Simulation summary

According to r2SCAN, rhombohedral Na1 O6 Ta2 Tl1 in R-3 has a density of 7.43 g cm⁻³, an energy above the lowest-energy combination of other phases of 26 meV per atom and an energy of cohesion of 6.27 eV per atom.

At the r2SCAN level, cubic H6 La1 Rh1 in F-43m shows a density of 4.43 g cm⁻³ and an energy of cohesion of 3.43 eV per atom.

At the r2SCAN level, trigonal Ge1 Hf1 Ir1 in P31m (spin polarization neglected) shows a density of 14.93 g cm⁻³, an energy of cohesion of 6.68 eV per atom and a density of states at the Fermi level of 0.44 per eV per atom.

According to r2SCAN, orthorhombic Cr1 Mn1 Rb1 Se2 in Cccm has a density of 4.66 g cm⁻³, an energy above the lowest-energy combination of other phases of 32 meV per atom and an energy of cohesion of 3.49 eV per atom.

According to r²SCAN+U, monoclinic Ba3 Co3 O8 in P21/m has a density of 6.06 g cm⁻³.

At the r2SCAN level, VFeC in P4/nmm shows a density of 6.46 g cm⁻³, an energy above the lowest-energy combination of other phases of 75 meV per atom, an energy of cohesion of 5.98 eV per atom and a density of states at the Fermi level of 0.43 per eV per atom.

In the lab, B4 Cr3 (D7b, orthorhombic, Immm) shows a density of 5.8 g/cm³ (calculated from the unit cell). At the r2SCAN level, orthorhombic B4 Cr3 in Immm (spin polarization neglected) shows a density of 6.02 g cm⁻³, an energy of cohesion of 5.39 eV per atom and a density of states at the Fermi level of 0.58 per eV per atom.

At the PBE level, monoclinic Ge1 Ni1 Pt1 Tb1 in P21/c (spin polarization neglected) shows a density of 11.55 g cm⁻³ and a density of states at the Fermi level of 0.37 per eV per atom.

In experiments on InN (wurtzite, P63mc), the density is 6.78 g/cm³ and the cohesive energy is 3.98 eV per atom. According to r2SCAN, B1 InN has a density of 8.48 g cm⁻³, an energy above the lowest-energy combination of other phases of 169 meV per atom and an energy of cohesion of 3.52 eV per atom.

At the r²SCAN+rVV10 level, CrTiV2O6 in R3 shows a density of 4.98 g cm⁻³, an energy above the lowest-energy combination of other phases of -6 meV per atom and an energy of cohesion of 6.38 eV per atom.

At the r²SCAN+U level, rhombohedral Ag3 F14 V2 in R-3 shows a density of 3.70 g cm⁻³, an energy above the lowest-energy combination of other phases of 26 meV per atom and a density of states at the Fermi level of 0.29 per eV per atom.

At the r2SCAN level, monoclinic Fe1 N2 Si1 in Cc shows a density of 4.54 g cm⁻³ and an energy of cohesion of 5.46 eV per atom.

According to PBE, monoclinic Li1 Na5 O3 in C2/m has a density of 2.22 g cm⁻³, an energy above the lowest-energy combination of other phases of 33 meV per atom and an energy of cohesion of 3.09 eV per atom.

According to r²SCAN+rVV10, tetragonal Ba2 Bi1 Te1 in I41/amd has a density of 5.36 g cm⁻³ and an energy of cohesion of 3.77 eV per atom.

At the r²SCAN+rVV10 level, monoclinic Al1 O4 Ru1 in P21/c shows a density of 5.46 g cm⁻³, an energy above the lowest-energy combination of other phases of 7 meV per atom and an energy of cohesion of 5.67 eV per atom.

According to r2SCAN, cubic F6 Hf1 Pb1 in Fm-3m has a density of 4.68 g cm⁻³, an energy above the lowest-energy combination of other phases of 61 meV per atom and an energy of cohesion of 5.29 eV per atom.